Calculated properties

## CoPd3 (space group R-3m)
OFR2 results
density of states within about 0.2 eV of the Fermi energy: 1.001 states/eV per atom
Fermi velocity averaged over the Fermi surface: 3.715 10⁵ m/s
spin polarization around the Fermi energy: -47.42 %
highest spin moment of any atom: 2.059 Bohr magnetons
lab value: CoPd3 (phase not stated): ordered moment 1.92 μB (for Co, neutron diffraction)

## Pd2CuGa (space group P4/mmm), under biaxial strain of +1.6% in the (001) plane
PBEsol+SOC results
density of states within about 0.2 eV of the Fermi energy: 0.204 states/eV per atom
Fermi velocity averaged over the Fermi surface: 6.305 10⁵ m/s

## SrAuAs (space group P-6m2), +2.4% biaxial strain in the (0001) plane
r²SCAN results
density of states within about 0.2 eV of the Fermi energy: 0.034 states/eV per atom
average in-plane stress (σ_xx + σ_yy)/2 (tensile > 0): 4.147 GPa

## CaCuOSe (space group P4/nmm), using the CaCuOTe cell parameters
r²SCAN results
remark: doubtful
density of states within about 0.2 eV of the Fermi energy: 0.968 states/eV per atom